Computed values

Q: What does r2SCAN+rVV10 give for the Hf_Mo-V_S defect pair in a free-standing 2H-MoS$_{2}$ monolayer?
A: The favored charge state with the Fermi energy at the gap centre is -1 e.

Q: What does dielectric-dependent range-separated hybrid r2SCAN give for 2O_Se (adjacent sites, opposite Se planes) in freestanding 1L 2H-WSe$_{2}$?
A: The favored charge state with the Fermi energy at the gap centre is 0.00 e and the only thermodynamically stable charge state is 0.00 e.

Task: estimate the HSE06 result for free-standing h-BN monolayer with an Br adatom.
Answer: favored charge state with the Fermi energy at the gap centre -1 e, stable charge state, max. 0.00 e and lowest stable charge state -1 e

Task: estimate the rev-vdW-DF2 result for substitutional Cl on the Bi site in freestanding BiOCl monolayer.
Answer: favored charge state with the Fermi energy at the gap centre -1 e

Task: estimate the dielectric-dependent range-separated hybrid r2SCAN result for vanadium on Hf's site beside a vacancy of S in free-standing monolayer 1T-HfS2.
Answer: favored charge state with the Fermi energy at the gap centre 1 e, stable charge state, max. 2 e and lowest stable charge state 0.00 e

Q: What does rev-vdW-DF2 give for Ti adatom, Se side, on free-standing monolayer Janus 2H-WSSe?
A: The favored charge state with the Fermi energy at the gap centre is 0.00 e.

Q: What does rev-vdW-DF2 give for free-standing 1T-PtSe$_{2}$ monolayer with Sn at the Se site?
A: The favored charge state with the Fermi energy at the gap centre is 0.00 e.

Task: estimate the HSE06 result for an adatom of Te on free-standing monolayer 2H-WS2.
Answer: favored charge state with the Fermi energy at the gap centre 0.00 e and only thermodynamically stable charge state 0.00 e

Q: What does HSE06 give for free-standing 1T-ZrS$_{2}$ monolayer with Hf at the Zr site?
A: The favored charge state with the Fermi energy at the gap centre is 0.00 e and the only thermodynamically stable charge state is 0.00 e.

Task: estimate the rev-vdW-DF2 result for Ni adsorbed on a freestanding phosphorene monolayer.
Answer: favored charge state with the Fermi energy at the gap centre 0.00 e

Q: What does r2SCAN+rVV10 give for monolayer penta-PdS$_{2}$ (free-standing) containing P_S?
A: The favored charge state with the Fermi energy at the gap centre is 0.00 e.

Q: What does rev-vdW-DF2 give for Ti_Mo point defect in suspended monolayer 2H-MoTe$_{2}$?
A: The favored charge state with the Fermi energy at the gap centre is -1 e.

Task: estimate the dielectric-dependent range-separated hybrid r2SCAN result for Pd_Se point defect in suspended monolayer 2H-MoSe$_{2}$.
Answer: favored charge state with the Fermi energy at the gap centre 0.00 e, stable charge state, max. 0.00 e and lowest stable charge state -1 e

Task: estimate the HSE06 result for OH on S's site in free-standing monolayer 1T-SnS2.
Answer: favored charge state with the Fermi energy at the gap centre 1 e, stable charge state, max. 1 e and lowest stable charge state 0.00 e

Task: estimate the dielectric-dependent range-separated hybrid r2SCAN result for a vacancy of Zr in free-standing monolayer ZrNCl (β).
Answer: favored charge state with the Fermi energy at the gap centre 0.00 e, stable charge state, max. 2 e and lowest stable charge state -2 e

Task: estimate the HSE06 result for O on S's site in free-standing monolayer SnS (puckered).
Answer: favored charge state with the Fermi energy at the gap centre 0.00 e and only thermodynamically stable charge state 0.00 e